First-principles data

Within rev-vdW-DF2, atomic H adsorbed on Mo(321) precovered with 7.2 CH3 per nm² (1.11 nm² cell) (remark: the search may have missed a lower arrangement of the layer) is found to have a nearest surface Mo distance from adsorbate H of 1.96 Å.